## tetragonal CdHgZn2Te4 (I-4, No. 82)
SCAN+rVV10 results
electron effective mass: 0.06 electron masses

## orthorhombic Fr2NiHF3 (Fmm2, No. 42)
DFT-HSE06 results
volume: 25.6 Å³ per atom